First-principles data

Q: What does DFT (r2SCAN) give for Cu diffusion via vacancies in Ru₂Al₃ (I4/mmm, #139) (on the Al sublattice, in a pair with one Al vacancy)?
A: The QB(Cu, TS) from Bader charge analysis is -0.57 e, the μ(Cu) at the transition state is 0 Bohr magnetons, the transition-state relaxation volume is -8.4 Å³, the minimum Cu-Al distance at the transition state is 2.45 Å and the minimum Cu-Ru distance at the transition state is 2.56 Å.